- amorphous InGaZnO$_4$ quenched at 270 K/ps, O atom (bonded to 1 In and 3 Zn; 3.16 Å from the defect) at interstitial H (charge -1; as a hydroxyl; nearest metals Zn at 2.4 Å, Zn at 2.5 Å, Ga at 2.5 Å, Zn at 2.9 Å and Zn at 3.1 Å): r²SCAN (remark: not checked against measurements; a learned potential made the glass; metals trap two of the electrons, and in HSE06 such forms are almost never as stable as charge +1; without the cell's charged background, about 0.2 eV higher per unit of positive charge; with the core hole its sign may differ) initial-state O 1s binding-energy shift (relative to its element's mean in the defect-free film) 0.15 eV, initial-state O 1s binding-energy shift (relative to the same atom without the defect) 0.07 eV
- amorphous In-Ga-Zn oxide (In:Ga:Zn = 4:1:1), O atom (bonded to 4 In; 2.56 Å from the defect) at interstitial H (charge -1; as H on metal; nearest metals In at 1.8 Å, In at 1.9 Å, Zn at 3.1 Å, In at 3.3 Å and Ga at 3.3 Å): r²SCAN (remark: not checked against measurements; a learned potential made the glass; usually not the lowest form at this charge; without the cell's charged background, about 0.2 eV higher per unit of positive charge; with the core hole its sign may differ) initial-state O 1s binding-energy shift (relative to its element's mean in the defect-free film) -0.34 eV, initial-state O 1s binding-energy shift (relative to the same atom without the defect) -0.21 eV
- amorphous In-Ga-Zn-O (In:Ga:Zn = 2:1:1), O atom (bonded to 2 In and 1 Ga; 3.01 Å from the defect) at an O vacancy (charge 0; the missing O was bonded to 2 In and 2 Zn; nearest metals Zn at 1.6 Å, Zn at 1.9 Å, In at 2.1 Å, In at 2.5 Å and Ga at 3.4 Å): r²SCAN (remark: not checked against measurements; a learned potential made the glass; with the core hole its sign may differ) initial-state O 1s binding-energy shift (relative to its element's mean in the defect-free film) -0.17 eV, initial-state O 1s binding-energy shift (relative to the same atom without the defect) 0.07 eV
- amorphous In-Ga-O with In:Ga = 2:1, O atom (bonded to 2 In and 1 Ga; 3.77 Å from the defect) at an O vacancy holding one H (charge +1; as H on metal; the missing O was bonded to 2 In and 1 Ga; nearest metals Ga at 1.9 Å, In at 2.0 Å, In at 2.1 Å, Ga at 3.4 Å and In at 3.6 Å): r²SCAN (remark: not checked against measurements; a learned potential made the glass; without the cell's charged background, about 0.2 eV higher per unit of positive charge; with the core hole its sign may differ) initial-state O 1s binding-energy shift (relative to its element's mean in the defect-free film) -0.15 eV, initial-state O 1s binding-energy shift (relative to the same atom without the defect) 0.00 eV
- amorphous In-Ga-Zn-O (In:Ga:Zn = 1:3:2), O atom (bonded to 2 Ga and 1 Zn; to 1 In, 2 Ga and 1 Zn without the defect; 2.58 Å from the defect) at an O vacancy holding one H (charge -1; as H on metal; the missing O was bonded to 2 In and 1 Ga; nearest metals Ga at 1.8 Å, In at 1.8 Å, In at 2.0 Å, Ga at 3.2 Å and Ga at 3.2 Å): r²SCAN (remark: not checked against measurements; a learned potential made the glass; it may ionize in a larger cell; metals trap two of the electrons, and in HSE06 such forms are almost never as stable as charge +1; without the cell's charged background, about 0.2 eV higher per unit of positive charge; with the core hole its sign may differ) initial-state O 1s binding-energy shift (relative to its element's mean in the defect-free film) -0.01 eV, initial-state O 1s binding-energy shift (relative to the same atom without the defect) -0.19 eV
- amorphous In-Ga-Zn-O (In:Ga:Zn = 10:1:1), O atom (bonded to 3 In and 1 Ga; 3.69 Å from the defect) at an O vacancy (charge 0; the missing O was bonded to 2 In and 1 Ga; nearest metals In at 1.7 Å, In at 1.8 Å, Ga at 2.2 Å, In at 3.6 Å and Zn at 3.8 Å): r²SCAN (remark: not checked against measurements; a learned potential made the glass; it may ionize in a larger cell; with the core hole its sign may differ) initial-state O 1s binding-energy shift (relative to its element's mean in the defect-free film) 0.08 eV, initial-state O 1s binding-energy shift (relative to the same atom without the defect) -0.08 eV
- amorphous In-Ga-Zn-O (In:Ga:Zn = 1:1:2), O atom (bonded to 2 In and 2 Zn; 3.77 Å from the defect) at interstitial H (charge -1; as a hydroxyl; nearest metals Zn at 2.3 Å, Zn at 2.4 Å, In at 2.5 Å, Zn at 2.8 Å and Zn at 3.1 Å): r²SCAN (remark: not checked against measurements; a learned potential made the glass; metals trap two of the electrons, and in HSE06 such forms are almost never as stable as charge +1; without the cell's charged background, about 0.2 eV higher per unit of positive charge; with the core hole its sign may differ) initial-state O 1s binding-energy shift (relative to its element's mean in the defect-free film) 0.13 eV, initial-state O 1s binding-energy shift (relative to the same atom without the defect) -0.06 eV
- amorphous In-Ga-Zn-O (In:Ga:Zn = 1:3:6), O atom (bonded to 1 In, 1 Ga and 1 Zn; 2.90 Å from the defect) at interstitial H (charge -1; as H on metal; nearest metals Ga at 1.6 Å, Zn at 1.9 Å, Ga at 2.5 Å, Zn at 3.2 Å and Zn at 3.5 Å): r²SCAN (remark: not checked against measurements; a learned potential made the glass; usually not the lowest form at this charge; without the cell's charged background, about 0.2 eV higher per unit of positive charge; with the core hole its sign may differ) initial-state O 1s binding-energy shift (relative to its element's mean in the defect-free film) -0.12 eV, initial-state O 1s binding-energy shift (relative to the same atom without the defect) -0.11 eV